Computed values

Task: estimate the DFT (PBEsol) result for Pt in the Mo Σ17 (530)[001] symmetric tilt GB (bcc) (areal solute density 1/0.87 nm⁻²) (remark: only its sign in r2SCAN was checked against measurements).
Answer: solute-induced change in the work of separation per solute atom in the Rice-Wang model, lowest-energy site on either fracture surface (negative = embrittling) -0.41 eV